We ran HSE06 on r2SCAN geometries on an O atom (bonded to 2 In and 1 Zn at 2.03 to 2.21 Å) in amorphous InGaZnO_x (In/Ga/Zn molar ratio 4/2/3) (defect-free, quenched sample 6) (remark: such values missed their lab check; a learned potential made the glass) and found that its quadrupole coupling C_Q of ¹⁷O is -3.79 MHz. When the reaction O-H* + Sn(NMe2)4 → O-Sn(NMe2)3* + HNMe2 (first ligand exchange) on SiO2(101) surface (α-cristobalite) bearing 4.9 OH/nm² as single silanols (1.63 nm² cell) is calculated with ωB97M-V//r2SCAN+rVV10 (remark: not checked against measurements), the adsorption energy before reaction (negative if bound) is -1.31 eV, the reaction energy (from the separated reactants to the separated products) is -1.40 eV, the reaction energy (from the separated reactants to the adsorbed products, before desorption) is -2.05 eV and the desorption energy of the gaseous product is 0.65 eV. We ran r2SCAN + SOC + Boltzmann transport with a constant relaxation time on Y2Ni2Ga [Immm] (r2SCAN structure, axes a < b < c) (remark: the same calculation in r2SCAN missed its lab check on Hall coefficients for a constant mean free path; a component's sign depends on the scattering that is assumed; so anisotropic that a polycrystal's value can lie far from the mean) and found that its ordinary weak-field Hall coefficient at 295 K (negative if electron-like) (field along a) is -0.699 ×10⁻¹⁰ m³/C, its ordinary weak-field Hall coefficient at 295 K (negative if electron-like) (field along b) is 3.80 ×10⁻¹⁰ m³/C, its ordinary weak-field Hall coefficient at 295 K (negative if electron-like) (field along c) is 3.75 ×10⁻¹⁰ m³/C and its ordinary weak-field Hall coefficient at 295 K (negative if electron-like) (averaged over directions) is 2.29 ×10⁻¹⁰ m³/C. We ran transition-state theory on optB88-vdW//r2SCAN+rVV10 (no better than guessing on published processes) on the initial uptake of HfCl4 after the inhibitor bis(dimethylamino)dimethylsilane (100 Pa; a full layer wherever it stays) on bare Cu(111) versus amorphous Ta2O5 with 4.7 OH per nm² (precursor at 10 Pa) (remark: r2SCAN+rVV10 missed its lab check on sticking probabilities; first steps on ideal surfaces, not a film's selectivity; one patch of a glass that a learned potential made; the limits are for a further step that takes 1 s or no time; the slab has a lower form; this approach missed its lab check on selectivity) and found that its lower limit of log10 of the uptake rate on Cu(111) over that on Ta2O5 (150 °C) is 8.0, its lower limit of log10 of the uptake rate on Cu(111) over that on Ta2O5 (250 °C) is 4.5, its upper limit of log10 of the uptake rate on Cu(111) over that on Ta2O5 (150 °C) is 16.1 and its upper limit of log10 of the uptake rate on Cu(111) over that on Ta2O5 (250 °C) is 14.1. When BCl3 adsorbed on the clean Mo(110) surface (coverage 0.89 per nm², intact) is calculated with r2SCAN+rVV10 (remark: at best metastable, as a reacted form is lower in r2SCAN+rVV10), the net Bader charge on the adsorbate is -0.94 e and the work function change on adsorption is -0.26 eV. We ran PBEsol ΔSCF on r2SCAN geometries on a W atom (bonded to 3 O at 2.04 to 2.14 Å and 5 W at 2.65 to 3.12 Å; in the electrode's outer plane) in a stack of W(110)/amorphous Al2O3/W(110) with an excess of 6.2 O atoms nm⁻² (remark: atoms' shifts narrowly missed their lab check; one small model of the interface; the stack has a lower, rebuilt form) and found that its core-level W 4f7/2 binding energy (from the Fermi level, calibrated to one measured line) is 31.69 eV, its core-level W 4f binding-energy shift (relative to the mean line inside the electrode) is 0.54 eV, its initial-state part of the W 4f shift (relative to the mean line inside the electrode) is 0.64 eV and its final-state (screening) part of the W 4f shift (relative to the mean line inside the electrode) is -0.10 eV. When an O–B defect pair (O_{i}–B_{C}) in 4H-SiC (4H polytype, charge 0, spin 1/2, on the hexagonal site of C, about Cs symmetry, nucleus: Si with 1 O at 1.63 Å and 3 C at 1.85 Å, 2.68 Å from the atom with the most spin) is calculated with r2SCAN on HSE06 geometries (remark: this charge is never the stable one; the isotropic part lacks core polarization), the isotropic ²⁹Si hyperfine coupling a is -61.2 MHz and the axial ²⁹Si hyperfine coupling b (A∥ = a + 2b) is -5.08 MHz. We ran PBEsol ΔSCF on r2SCAN+rVV10 geometries on an O atom (in C5MoO5; bonded to C; O-C 1.14 Å) of reacted Mo(CO)6 (split into C5MoO5 (on Si) and CO (on Si)) on clean Si(100)-p(2×2) with buckled dimers (coverage 0.85 per nm²) (remark: its lab check passed, but had no case like this; other products may be lower; less sure, as electrons probably drifted into a level that the hole pulls down) and found that its core-level O 1s binding energy (from the vacuum level of the adsorbate-free surface, calibrated to one measured line) is 538.57 eV. We ran r2SCAN ΔSCF on an O atom (bonded to 1 Al at 1.81 Å and 2 Ti at 1.88 to 1.97 Å; 3.0 Å from the defect's centre; 1.8 Å into the amorphous Al2O3 from the electrode's outer plane) at interstitial O (2.1 Å into the amorphous Al2O3 from the electrode's outer plane) in a stack of amorphous Al2O3 film with TiN(001) top and bottom electrodes and 5.2 × 10¹⁴ cm⁻² of extra oxygen (remark: atoms' shifts narrowly missed their lab check; one small model of the interface; the stack has a lower, rebuilt form; includes a wider rearrangement of the stack; atoms move off their sites) and found that its core-level O 1s binding-energy shift (relative to the same atom without the defect) is 0.71 eV. When a free pair of neutral hydrogen and krypton atoms (lowest electronic state found, relative to the separate atoms) is calculated with scalar-relativistic ωB97M-V (remark: not checked against measurements), the interaction energy (0.6 Å apart) is 58.12 eV, the interaction energy (0.7 Å apart) is 35.56 eV, the interaction energy (0.8 Å apart) is 22.23 eV, the interaction energy (0.9 Å apart) is 14.38 eV, the interaction energy (1 Å apart) is 9.721 eV and the interaction energy (1.1 Å apart) is 6.830 eV. We ran r2SCAN+rVV10 on the etch step *TiF + HF(g) → *TiF-F + H (on 1 O) (HF splitting its H-F bond; once the site has reacted with 1 HF) on clean (101) surface of anatase TiO2 (1.16 nm² cell) (remark: not checked against measurements; other bonds change too) and found that its energy of the same dissociation (from the separated reactants to its lowest product found, which may be bonded otherwise than in the equation) is -0.11 eV. We ran r2SCAN+rVV10 on Ga-doped, O-deficient tetragonal Hf0.5Zr0.5O2 (P42/nmc) with Ga on 6.25% of cation sites and compensating vacancies on 1.56% of O sites (clamped to the polar phase's (111) plane at -3% biaxial strain, in its own lowest orientation, one quasi-random Hf15Zr15Ga2O63 cell) (remark: the tetragonal cell is distorted, and is tetragonal only on average) and found that its effective coordination number of O is 3.1 and its mean bond length of O is 2.111 Å.